First-principles data

Ge4SiSn3 in No. 8, pressure: 0.5 GPa; hybrid DFT (HSE06); DOS within ~0.2 eV of EF: 0.036 states/eV per atom